Calculated properties

Formula, Symmetry, Case, Theory, Remark, Result
Mg4IrPdIn2, "P-6m2, #187", -, OFR2, -, theoretical band gap 0.00 eV
Ga3Al2NP4, "Cm, #8", "(010) face, 7.5 Å film", PBEsol+D3(BJ), -, electron affinity 4.00 eV
Ni9SiSb2, "P4/mmm, #123", "neutral vacancy on the Sb sublattice, 48-atom cell", DFT-r2SCAN, -, density of states within about 0.4 eV of the Fermi level 0.711 states/eV per atom
AsNbO4, P-1, "sheet, 1 layer", rVV10, -, electron affinity 3.56 eV
HfZr6N7, "I4/mmm, #139", -, HLE17, -, density of states within about 0.4 eV of the Fermi level 0.351 states/eV per atom
CaS2O6, "R3, #146", -, HISS, -, theoretical smallest direct gap 8.394 eV
SrScPt2In, "I-4m2, #119", "Mg-on-In substitution, 1 in 5", EV93, -, density of states within about 0.4 eV of the Fermi level 0.632 states/eV per atom
PtAu4Ag, "Cmmm, #65", "neutral Pt on the Ag site, 36-atom cell, from the pure elements", DFT-HSE06, doubtful: it includes the strain energy of another functional's geometry, defect formation energy 0.16 eV
Sc2HfGa5, I4mm, "neutral Ga-on-Hf antisite, 64-atom cell, from the pure elements", DFT-PBEsol, -, defect formation energy 0.91 eV
Pt4Ag, "I4/m, #87", "(110) face, 13.3 Å film", HISS+SOC, -, theoretical band gap 0.00 eV
Sr2MnSi2O7 melilite, -, "neutral vacancy on the Mn sublattice, 48-atom cell", PBE0-1/3, -, theoretical widest gap near the Fermi level 4.091 eV; theoretical gap between filled and empty levels 4.091 eV; net spin moment of the cell 13 μB; largest spin moment on one atom 4.277 μB
Hf4Se7S, "Pm, #6", -, r2SCAN+D3(BJ), -, bulk modulus 34 GPa
Sr2GaNbO6, "I4/m, #87", "(100) face, 5.5 Å film", DFT-r2SCAN, -, ionization energy 5.13 eV
Sc2IrPd3Si4, P-4m2, "neutral Si-on-Pd antisite (5-fold site), 40-atom cell", r2SCAN+SOC, -, density of states within about 0.4 eV of the Fermi level 0.376 states/eV per atom
In2Al3PAs4, "R3m, #160", "neutral vacancy on the As sublattice (next to 4 In), 40-atom cell", DFT (LDA), doubtful, net spin moment of the cell 0.407 μB; largest spin moment on one atom 0.048 μB
Ir4Ni, "C2/m, #12", -, DFT-PBEsol, -, lattice constant a 4.655 Å; lattice constant b 2.688 Å; lattice constant c 10.85 Å; density 20.47 g/cm³; mean distance to the nearest neighbour 2.614 Å; mean distance from Ir to its 12 nearest neighbours 2.679 Å